Simulation summary

Task: estimate the ωB97M-V/SMD//B3LYP-D4 result for the second transition state in the aqueous oxidation of the Ge-H bond of Ge(SiH3)(OH)2-H (a cluster model of SiGe) by H2O2 (3 further explicit waters, etchant at 1 mol/L, multistep oxidation; at this point: H-O forms, Ge-H breaks and O-O breaks).
Answer: Ge-H Wiberg bond order (bond to the leaving group) 0.66, q_IAO(central Ge) 1.07 e and IAO atomic charge on the departing H atom -0.06 e